DFT results

Formula; Symmetry; Method; Modulus of rigidity (Hill average) [GPa]; Polycrystalline Young's modulus (Hill) [GPa]; Elastic stiffness constant C11 [GPa]; Elastic stiffness constant C12 [GPa]; Elastic stiffness constant C44 [GPa]; Highest Γ-point phonon frequency of the simulation cell [cm⁻¹]
cubic perovskite rubidium trifluorozincate; Pm-3m, cubic; SevenNet-0 (machine-learned potential); 31.02; 80.54; 104.2; 47.57; 32.97; 452.8